With r²SCAN+rVV10 with HSE06 band edges, we obtain for 1L-InSe/1L-MoSi₂N₄ (remark: this method failed a lab check: barrier for holes) a hole barrier from the lower sheet into the upper of 0.469 eV.

Calculations on 1L-PtSeTe/1L-SnS with r²SCAN+rVV10 with HSE06 band edges (remark: this method failed a lab check: barrier for holes) yield a hole barrier from the lower sheet into the upper of -0.329 eV.

With r²SCAN+rVV10 with HSE06 band edges, we obtain for 1L-PtO₂/1L-HfS₃ (remark: this method failed a lab check: barrier for holes) a hole barrier from the lower sheet into the upper of 1.578 eV.

Calculations on 1L-ZrNBr/1L-MoSe₂ with r²SCAN+rVV10 with HSE06 band edges (remark: this method failed a lab check: barrier for holes) yield a hole barrier from the lower sheet into the upper of 1.396 eV.